Computed values

formula; symmetry; case; functional; remark; result
KAlSi; P63/mmc, no. 194; -; PET-OMAD-S (machine-learned potential); -; "elastic constant C44 15.50 GPa; Poisson's ratio (Hill average) 0.196; longitudinal speed of sound in a polycrystal 6.138 km/s; transverse speed of sound in a polycrystal 3.775 km/s; elastic Debye temperature 409.4 K"
In2Ga2N3Sb; R3m, no. 160; at a pressure of 8 GPa; AM05; -; density of states within about 0.2 eV of the Fermi level 0.159 states/eV per atom
Zn2SnGeN4; I-4; -; HSE06; -; volume 12.4 Å³/atom
NbRu2Cu; P4/mmm, no. 123; -; PET-OMat-S (machine-learned potential); -; "shear modulus (Hill average) 102.3 GPa; Young's modulus (Hill average) 265.2 GPa; elastic constant C11 311.8 GPa; elastic constant C12 137.9 GPa; elastic constant C13 190.0 GPa; elastic constant C33 294.8 GPa"
Cs2Na2HgP2; R-3m, no. 166; -; PBEsol; -; "elastic constant C13 12.20 GPa; elastic constant C33 24.24 GPa; elastic constant C44 3.38 GPa; Poisson's ratio (Hill average) 0.367; longitudinal speed of sound in a polycrystal 2.399 km/s; transverse speed of sound in a polycrystal 1.100 km/s"
MoS3; Imma; +2% biaxial strain in the (001) plane, other dimensions held; GFN1-xTB (tight binding); without LO-TO splitting; top optical phonon 399 cm-1
Ge4RuP4; P1; +1.5% biaxial strain in the (001) plane; HSE06; -; "lattice constant a 5.142 Å; lattice constant b 5.852 Å; lattice constant c 6.298 Å; density 5.175 g/cm³; mean distance to the nearest neighbour 2.351 Å; shortest distance from P to its first shell of neighbours 2.312 Å"
SmIrPt; Imma, no. 74; lattice fixed to that of LaIrPt; HSE06; -; "density of states within about 0.2 eV of the Fermi level 0.950 states/eV per atom; spin polarisation near the Fermi level 50.49 %; largest spin moment on one atom 5.310 μB"
SnZr2Se3Te3; Cm, no. 8; -; rVV10; -; volume 29.7 Å³/atom
NbRhPtZn; I-4m2; -; PBEsol; -; "resistivity times mean free path, ρλ (mean over directions) 19.93 10⁻¹⁶ Ω m²; resistivity times mean free path, ρλ (in the basal plane) 25.39 10⁻¹⁶ Ω m²; resistivity times mean free path, ρλ (along c) 13.93 10⁻¹⁶ Ω m²; Poisson's ratio (Hill average) 0.347"
TiW2Ga; P4/mmm; -; PET-OMat-S (machine-learned potential); -; lowest optical phonon at the zone centre (negative if imaginary) 142.6 cm⁻¹
NaMg2AlTe4; I-42m; at 1.5 GPa; HSE06; -; computed band gap 2.98 eV
Mo4Pt3Cu; Cmm2; -; PBEsol; -; bulk modulus 286 GPa
VSn2S5Se; P3m1, no. 156; -; HISS; -; computed band gap 0.00 eV
Hf2NbBi; P4/mmm; -; HISS; -; "elastic constant C13 76.77 GPa; elastic constant C33 240.9 GPa; elastic constant C44 64.57 GPa; Poisson's ratio (Hill average) 0.275; longitudinal speed of sound in a polycrystal 4.174 km/s; transverse speed of sound in a polycrystal 2.326 km/s"
Cs2CaMgAs2; P-4m2, no. 115; -; HISS; -; bulk modulus 22 GPa
Y2MoO2; I4/mmm, no. 139; -; PBEsol; "not the ground state; without LO-TO splitting"; top optical phonon 524 cm-1
Al2Ga2GeSb2Te; C2, no. 5; -; r2SCAN; -; energy of formation -0.25 eV/atom
Pd2Ni; I4/mmm, no. 139; -; HSE06; doubtful: the result may have an error that comes from the set-up or the analysis; lowest optical phonon at the zone centre (negative if imaginary) -96.93 cm⁻¹
Ta2HfMoP4; P3m1; -; LDA; -; volume 15.4 Å³/atom
Y3ZrO; Pm-3m; -; SevenNet-l3i5 (machine-learned potential); -; bulk modulus 88 GPa
YInS3; Pnma, no. 62; -; PBEsol; -; volume 21.4 Å³/atom
ordered In0.5Al0.5P0.5As0.5; Pmm2, no. 25; -; r2SCAN; without LO-TO splitting; top optical phonon 400 cm-1
BaMoRuAs2; I-4m2, no. 119; -; r2SCAN; -; volume 22.1 Å³/atom